- Zn8TeSe7 (F-43m, No. 216): HSE06 calculated band-gap energy (incl. SOC) 1.94 eV